DFT results

Q: What does AM05 give for a Sb atom occupying a Te lattice site in Cu3NiTe4 (P-43m, cubic) (substituted fraction x = 1/16)?
A: The density of states within about 0.4 eV of the Fermi energy is 0.667 states/eV per atom.

Task: estimate the vdW-DF-cx result for a neutral vacant Al site (11-fold site) in TiPtAl5 (P4/mmm, tetragonal) (28-atom host supercell).
Answer: density of states within about 0.4 eV of the Fermi energy 0.461 states/eV per atom

Task: estimate the OFR2 result for ordered Zr1.75Ti0.25Co (Imma, orthorhombic) (pair in the far arrangement).
Answer: density of states within about 0.4 eV of the Fermi energy 1.146 states/eV per atom

Q: What does HSEsol give for neutral Y on the Rh site in Y5Rh2Pd (Fmmm, orthorhombic) (32-atom host supercell)?
A: The density of states within about 0.4 eV of the Fermi energy is 0.791 states/eV per atom.

Q: What does optB86b-vdW give for MnNi3Te2Se2 (Cmm2, orthorhombic)?
A: The density of states within about 0.4 eV of the Fermi energy is 0.668 states/eV per atom.

Q: What does PBEsol+SOC give for a Mg atom occupying a Bi lattice site (5-fold site) in UBi2 (P4/nmm, tetragonal) (with 25% magnesium) (remark: not the ground state)?
A: The density of states within about 0.4 eV of the Fermi energy is 2.133 states/eV per atom, the net spin magnetization integrated over the cell is 4.809 μB, the maximum spin magnetic moment on a single atom is 2.196 μB and the maximum magnitude of the site-projected orbital moment is 3.568 μB.

Q: What does HSE12 give for a Mo atom occupying a vanadium lattice site in γ-VH2 (Fm-3m, cubic) (substituted fraction x = 1/16)?
A: The density of states within about 0.4 eV of the Fermi energy is 0.365 states/eV per atom.

Q: What does DFT (PBEsol) give for a neutral vacant Ni site (8-fold site) in Ni6AuCu2Sn3 (I4/mmm, tetragonal) (24-atom host supercell)?
A: The density of states within about 0.4 eV of the Fermi energy is 0.580 states/eV per atom.

Q: What does AM05 give for the neutral La self-interstitial in La3SeS2 (P-3m1, trigonal) (24-atom host supercell)?
A: The density of states within about 0.4 eV of the Fermi energy is 0.538 states/eV per atom.

Task: estimate the DFT (PBEsol) result for Ba substituting for Sr in SrCa2YPt (P2/m) (1 in 6).
Answer: density of states within about 0.4 eV of the Fermi energy 0.791 states/eV per atom

Q: What does DFT (PBEsol) give for Sc2MnPd9 (P4/mmm, tetragonal)?
A: The density of states within about 0.4 eV of the Fermi energy is 0.765 states/eV per atom, the spin polarization around the Fermi energy is 6.19 % and the maximum spin magnetic moment on a single atom is 3.871 μB.

Q: What does GFN1-xTB (tight binding) give for Zr3SSe4Te (P3m1, trigonal) (remark: doubtful: the average over energy may be far from the value at the Fermi level itself, and can even change the other way)?
A: The density of states within about 0.4 eV of the Fermi energy is 1.391 states/eV per atom.

Task: estimate the DFT (LDA) result for a neutral vacant Cu site in Ca3Cu2Zn2Sb4 (P-3m1, trigonal) (44-atom host supercell).
Answer: density of states within about 0.4 eV of the Fermi energy 0.125 states/eV per atom

Task: estimate the DFT (r2SCAN) result for Br substituting for N in WC-type MoN (P-6m2) (3.7% Br).
Answer: density of states within about 0.4 eV of the Fermi energy 0.571 states/eV per atom

Task: estimate the r2SCAN+D3(BJ)-ATM result for CaCu2Al (R-3m, rhombohedral).
Answer: density of states within about 0.4 eV of the Fermi energy 0.404 states/eV per atom

Task: estimate the DFT (PBEsol) result for a Sb atom occupying a Si lattice site in TiRuSi (Pnma, orthorhombic) (with 12.5% antimony).
Answer: density of states within about 0.4 eV of the Fermi energy 0.567 states/eV per atom

Q: What does BLYP give for MgAg12Sn3 (P4/mmm, tetragonal)?
A: The density of states within about 0.4 eV of the Fermi energy is 0.308 states/eV per atom.

Q: What does DFT (PBEsol) give for a Ga atom occupying an Al lattice site (13-fold site) in Ti6Ir7Al16 (Fm-3m, cubic) (substituted fraction x = 1/16) (remark: doubtful)?
A: The density of states within about 0.4 eV of the Fermi energy is 0.524 states/eV per atom.

Task: estimate the DFT (r2SCAN) result for an Ag atom occupying a Ru lattice site in Ta3Ru (Fm-3m, cubic) (substituted fraction x = 1/8).
Answer: density of states within about 0.4 eV of the Fermi energy 0.639 states/eV per atom

Q: What does hybrid DFT (HSE06) give for a Bi atom occupying a S lattice site in Sr2Fe3O3S2 (Pbam, orthorhombic) (substituted fraction x = 1/8)?
A: The density of states within about 0.4 eV of the Fermi energy is 0.016 states/eV per atom, the net spin magnetization integrated over the cell is 47 μB and the maximum spin magnetic moment on a single atom is 3.524 μB.

Q: What does DFT (r2SCAN) give for a neutral Zn vacancy (site 1 of 3) in Mg3La2Zn3 (R3m) (32-atom cell)?
A: The density of states within about 0.4 eV of the Fermi energy is 0.436 states/eV per atom.

Task: estimate the DFT (LDA) result for the neutral Ni self-interstitial in SrMg11Ni (P-1, triclinic) (26-atom host supercell).
Answer: density of states within about 0.4 eV of the Fermi energy 0.496 states/eV per atom

Q: What does hybrid DFT (HSE06) give for a Mg atom occupying an Ag lattice site in AuAg2In (I4/mmm, tetragonal) (substituted fraction x = 1/18)?
A: The density of states within about 0.4 eV of the Fermi energy is 0.251 states/eV per atom.

Q: What does hybrid DFT (HSE06) give for a Sn atom occupying a Pd lattice site in CsCl-type PdAl (with 6.25% tin)?
A: The density of states within about 0.4 eV of the Fermi energy is 0.235 states/eV per atom.

Task: estimate the DFT (PBEsol) result for Ir3Si (I4/mcm).
Answer: density of states within about 0.4 eV of the Fermi energy 0.590 states/eV per atom

Task: estimate the DFT (PBEsol) result for a Pd atom occupying a Cu lattice site in Hf4CuP (P4/mcc, tetragonal) (substituted fraction x = 1/4).
Answer: density of states within about 0.4 eV of the Fermi energy 0.785 states/eV per atom

Task: estimate the DFT (r2SCAN) result for CaPt5Sb (P-1).
Answer: density of states within about 0.4 eV of the Fermi energy 0.577 states/eV per atom

Task: estimate the DFT (PBEsol) result for a Ge atom occupying an In lattice site in Au2In (Cmc2_1, orthorhombic) (substituted fraction x = 1/12).
Answer: density of states within about 0.4 eV of the Fermi energy 0.259 states/eV per atom

Task: estimate the hybrid DFT (HSE06) result for LaScP (I4/mmm, tetragonal).
Answer: density of states within about 0.4 eV of the Fermi energy 0.847 states/eV per atom

Q: What does DFT (r2SCAN) give for a neutral vacant Sc site in Sc3SnO (Pm-3m, cubic) (35-atom host supercell)?
A: The density of states within about 0.4 eV of the Fermi energy is 0.886 states/eV per atom.

Task: estimate the HSE03 result for a neutral Ca-on-Al antisite (next to 5 Al, 2 Ca and 5 Ni) in CaNi5Al7 (Imm2) (26-atom cell).
Answer: density of states within about 0.4 eV of the Fermi energy 0.369 states/eV per atom

When Fe0.5Ni0.5 (alloy, Fm-3m) is measured, the ordered moment is 2.6 μB (for Fe, neutron diffraction and magnetometry).
Q: What does BEEF-vdW give for L10 NiFe (P4/mmm)?
A: The density of states within about 0.4 eV of the Fermi energy is 0.741 states/eV per atom, the spin polarization around the Fermi energy is -37.67 % and the maximum spin magnetic moment on a single atom is 2.597 μB.